Formula  Symmetry  Theory  Remark  Result
CuMg7O8  P4/mmm  r²SCAN  has imaginary modes; may be too low, without LO-TO splitting  maximum phonon wavenumber 655 cm⁻¹
Mg$_{3}$Ni$_{3}$MnO$_{8}$  R$\bar{3}$m, no. 166  r2SCAN+U  -  maximum phonon wavenumber 689 cm⁻¹; ω$_{LO}$,max at Γ 674 cm⁻¹; average phonon frequency ⟨ω⟩ 381 cm⁻¹; Debye temperature θ$_{D}$ from the average phonon frequency 731 K; widest phononic band gap 0 cm⁻¹; phonon zero-point energy E$_{ZP}$ 70.9 meV atom⁻¹